{"formula": "bare Ta(110)", "case": "band of the bend of CH bonded to two C and Ru (the 2nd highest in wavenumber of 6 such; one mode per cell) at the reacting site after the step RuCp2 → Ru(C5H5)* + C5H5*, 1.2 nm² cell", "xc": "r²SCAN+rVV10", "remark": "not checked against measurements; the product may have lower forms", "out-of-plane IR intensity per cell [km/mol]": 0.0}
{"formula": "gaseous Mo(CH3)3Cl", "xc": "r²SCAN-D4//ωB97X-D3(BJ)", "remark": "the singlet is spin-contaminated, so the true gap may be twice this", "energy of the singlet state with respect to the triplet state [kJ mol⁻¹]": 51.0}
{"formula": "AlI3(ads) → AlI2(ads) + I(ads) on Al3Ti(110) (Al termination, Br precoverage 8.6 nm⁻²)", "case": "A = 1.4 nm²", "xc": "rev-vdW-DF2", "remark": "this method missed its lab check on clean surfaces' barriers; the surface itself rearranges; the layer rearranges into a lower form than its reference; an adsorbed state may be short-lived; it may split as it lands; the layer has a lower arrangement that the search missed; counts from the reactant's rearranged layer; the top may be too high, as its layer is in a higher form than the reactant's; may include a further rebuilding of the surface", "energy barrier for the surface reaction from the adsorbed initial state [eV]": 1.59}
{"formula": "crystalline silicon (Fd-3m) doped to 1.5×10²¹ cm⁻³ with substitutional titanium (3.12 atomic percent)", "case": "periodic dopants in the neutral charge state, lattice vectors of the r2SCAN-relaxed undoped host, spin-orbit effects omitted", "xc": "r2SCAN meta-GGA", "remark": "not checked against measurements; other states lie between the host-like edges", "calculated doped-supercell band gap (filled to empty bands, sampled k-points) [eV]": 0.689}
{"formula": "the reaction Mo((CH3)3CN)2(N(CH3)2)2* → Mo(CH3C(CH2)(CH3)N)((CH3)3CN)(N(CH3)2)2* + H* on Mo(110) precovered with 4.6 CO per nm²", "case": "1.75 nm² cell", "xc": "harmonic transition-state theory on RPBE//rev-vdW-DF2", "remark": "may be too fast, as any rise to the separated fragments isn't counted", "log10 k_f(200 °C) in s⁻¹": 4.5, "log10 k_f(300 °C) in s⁻¹": 6.0, "log10 k_f(400 °C) in s⁻¹": 7.0}
{"formula": "fluorinated (-111) face of monoclinic-phase HfO2 carrying 18.3 fluorine atoms per square nanometer", "case": "surface Hf atom (bonded to 3 F and 4 O, and to O of the adsorbate; 2.7 Å below the adsorbate-free surface's top heavy atom) beside adsorbed atomic O, adsorbed at a surface density of 0.76 × 10¹⁴ per cm²", "xc": "PBEsol ΔSCF on r²SCAN+rVV10 geometries", "remark": "its lab check passed, but had no case like this; the surface is metastable, as it has a lower form; a bond of the surface opens; less sure for a transition metal in a compound", "Hf 4f7/2 chemical shift referenced to the substrate's own Hf 4f7/2 line [eV]": 0.76}
{"formula": "amorphous In-Ga oxide (In:Ga = 1:5)", "case": "Ga atom (bonded to 5 O; 3.56 Å from the defect) at an O vacancy holding two H (charge 0; as two H on metals; the missing O was bonded to 3 Ga; nearest metals Ga at 1.9 Å, Ga at 1.9 Å, Ga at 2.1 Å, Ga at 3.1 Å and Ga at 3.6 Å)", "xc": "r2SCAN meta-GGA", "remark": "such values missed their lab check; a learned potential made the glass", "C_Q(⁷¹Ga) [MHz]": 22.9, "quadrupole asymmetry parameter η": 0.20}
{"formula": "interstitial O atom beneath the Rh(111) surface", "case": "least tightly bound of 8 adsorbed O per cell (14.2 per nm²), incorporated at its most favorable site up to 2.15 Å into the slab, with the others kept on the surface", "xc": "rev-vdW-DF2", "O height above the topmost atoms of the clean surface [Å]": -0.57, "minimum O–Rh interatomic distance [Å]": 1.88, "distance from O to its nearest O neighbor in the adlayer [Å]": 2.57, "Bader net atomic charge Q(O) [e]": -0.87}
{"formula": "Pd2Si", "sg": "P-62m", "case": "Fe2P-type phase, stretched in the [2-1-10] direction under uniaxial stress conditions", "xc": "r2SCAN meta-GGA", "ε_trans (⊥ load, ⊥ [0001]) at ε_axial = +13.8% [%]": -3.8, "ε_trans (⊥ load, ⊥ [0001]) at ε_axial = +14.3% [%]": -3.8, "ε_trans (⊥ load, ⊥ [0001]) at ε_axial = +15% [%]": -3.7, "ε_trans (⊥ load, ⊥ [0001]) at ε_axial = +17.5% [%]": -3.4}
{"formula": "(111) surface of BaF2", "case": "reaction Ba* + 2 F* + CH3OH(g) → Ba vacancy + BaF(OCH3)(g) + HF(g) at a top Ba atom (originally bonded to 7 F), cell area 1.48 nm²", "xc": "ωB97M-V//r²SCAN+rVV10", "remark": "r2SCAN+rVV10 missed its lab check on which materials etch", "overall reaction energy, normalised to the number of atoms removed [eV]": 6.94}
{"formula": "Me3In adsorbed on clean Ni(100)", "case": "coverage 1.04 per nm², reacted: split into InCH3 (on Ni) and 2 × CH3 (on Ni), 2 In-C bonds opened", "xc": "vdW-DF2", "remark": "the same calculation in r2SCAN+rVV10 missed its lab check; other products may be lower", "energy change on reactive adsorption of the gas-phase molecule (negative if exothermic) [eV]": -1.72}
{"formula": "palladium interstitial in amorphous Ru46W28N26", "case": "relaxation started from the biggest holes in the network, averaged over sites", "xc": "PBEsol on r²SCAN geometries", "remark": "not checked against measurements; a learned potential made the glass; the glass settled further at some sites", "incorporation energy with respect to bulk Pd [eV]": 0.39}
{"formula": "zinc-blende GaP", "sg": "F-43m", "case": "Cd on Ga's site next to Zn on Ga's site, charge -1, spin 1/2, about Cs symmetry, nucleus: Zn with 4 P at 2.34 to 2.39 Å, part of the defect, 2.36 Å from the atom with the most spin", "xc": "PBEsol on HSE06 geometries", "quadrupole coupling constant of ⁶⁷Zn [MHz]": 10.6, "net spin within the atom's Voronoi cell [electrons]": 0.027}
{"formula": "α-Al2O3(0001), clean to start with, with oxygen replaced by 2 chlorine atoms at 2.9 per nm²", "case": "recoil ejection of AlCl from the surface, kick along the outward normal to the group fragment of 1 Al and 1 Cl as a whole, which has 2 Al-O and 2 Al-Cl bonds to the surface and whose Al lies 1.64 Å below the highest atom, 1.37 nm² cell at 0 K", "xc": "r²SCAN molecular dynamics", "remark": "not checked against measurements; may be off, as the trajectory didn't conserve energy well; it passes close to another atom; a weaker kick sends it skimming sideways, and might free it in the end; the threshold for a recoil of one of its atoms alone could be quite different", "E_th (Al ejected as AlCl3) [eV]": 9.01}
{"formula": "amorphous gallium zinc oxide with an atomic Ga:Zn ratio of 5:1", "case": "Ga atom (bonded to 4 O at 1.83 to 1.90 Å), non-defective cell, melt-quench realization 5", "xc": "r2SCAN meta-GGA", "remark": "such values missed their lab check; a learned potential made the glass; the sign means little, as η is near 1", "C_Q(⁷¹Ga) [MHz]": 18.1, "quadrupole asymmetry parameter η": 1}
{"formula": "GaN(0001) with 3 F per 4 outermost Ga atoms", "case": "reaction Ga* + F* + Ga(NMe2)3(g) → Ga(NMe2)* + GaF(NMe2)2(g) at a top Ga atom (originally bonded to 3 N and 3 F), cell area 1.40 nm²", "xc": "r²SCAN+rVV10", "remark": "not checked against measurements; the polar slab has an unscreened field", "reaction energy of the ligand's uptake [eV]": -0.81}
{"formula": "polar Pca2₁ HfO2 with cation-site fractions of 3.12% Ba and 3.12% Mo", "case": "cell and ions relaxed to zero stress, single Hf30BaMoO64 SQS cell, single-domain state, 1 along the long axis, 3 along P measured from the fluorite phase", "xc": "HSE06 hybrid DFT", "remark": "not checked against measurements", "elastic stiffness C11 [GPa]": 152, "elastic stiffness C22 [GPa]": 353, "elastic stiffness C33 [GPa]": 344, "elastic stiffness C23 [GPa]": 100, "elastic stiffness C13 [GPa]": 15, "elastic stiffness C12 [GPa]": 52}
{"formula": "zinc-blende GeSi", "case": "Ru on the Ge site", "xc": "HSE06 hybrid DFT", "remark": "unreliable, as a larger cell changes the relaxation energy greatly", "relaxation energy for hole capture in charge state -1 [eV]": 0.26}
{"formula": "α-quartz SiO2", "case": "P on the Si site neighboring H in an interstitial position, total magnetization (μB): 1 for q = +1, 0 for q = 0, metastable minimum for q = 0", "xc": "HSE06 hybrid DFT", "remark": "it has rearranged away from the named sites; one charge is never the lowest (negative U)", "generalised configuration coordinate offset ΔQ between the +1 and 0 charge states [amu^½ Å]": 3.00, "largest atom displacement on changing charge state, +1/0 [Å]": 0.74}
{"formula": "an As dangling bond (backed by one As, one Ga and one In) near the interface of Al2O3 on As-terminated In0.5Ga0.5As(001)", "case": "1.4 Å into the In0.5Ga0.5As from interface 2, the lower As-terminated (001) face of In0.5Ga0.5As against Al2O3, total charge 0, reaction: among the atoms of As-Cl + H2O, a step that breaks As-Cl, Al-O, Al-O and O-H and forms As-O, O-H, O-Al, Al-Cl and Al-O", "xc": "HSE06 hybrid DFT", "remark": "one path at one site in one model; a more direct path may be much lower; an end point may not be fully relaxed; the climb out of an intermediate well exceeds this barrier; more than one step, with one saddle converged; not checked against measurements", "activation energy of the reverse reaction [eV]": 0.48}
{"formula": "γ-InSe (R3m) doped with Cl on 6.25% of the Se sites (1.1×10²¹ cm⁻³)", "case": "bulk layered crystal, periodic array of neutral dopants, site beside 3 In (in its layer's upper half, along z), at the undoped r2SCAN+rVV10 lattice, site symmetry 3m", "xc": "r²SCAN+rVV10", "remark": "not checked against measurements", "avg. NN bond length at the Cl atom [Å]": 2.735, "Cl offset from the regular lattice position [Å]": 0.03, "mean bond distance between the atom to be replaced and its first neighbours in the perfect host crystal [Å]": 2.645}
{"formula": "ZrSiO4", "sg": "I41/amd", "case": "Al on the Si site neighboring P on the Si site, charge +1, spin 1/2, about Cs symmetry, nucleus: O with 1 Al at 1.81 Å and 2 Zr at 2.23 to 2.34 Å, with the most spin", "xc": "r²SCAN on HSE06 geometries", "remark": "in a test radical the isotropic part was over 25% off the all-electron value", "¹⁷O A_iso [MHz]": -82.7, "anisotropic ¹⁷O hyperfine coupling constant b (A∥ = a + 2b) [MHz]": -105}
{"formula": "Si–F group in place of an Si–O• dangling bond near the interface of amorphous SiO2 on monolayer MoS2", "case": "at a depth of 1.5 Å in amorphous SiO2 from interface 1", "xc": "HISS", "remark": "one site in one model; shallow levels aren't counted", "charge state of lowest formation energy for E_F from E_v to E_c of monolayer MoS2 [e]": 0.00}
{"formula": "4H-SiC", "case": "Rh in an interstitial position, 4H polytype, charge -1, atom: Si with 4 C at 1.76 to 1.89 Å, 3.8 Å from the defect", "xc": "HSE06 ΔSCF on r²SCAN geometries", "remark": "such values missed their lab check; the frozen core may make Si's shifts 10 to 20% too large", "Si 2p BE shift referenced to the same crystallographic site in the pristine host [eV]": -0.72, "Si 2p BE shift referenced to the mean over Si sites in the pristine host [eV]": -0.70}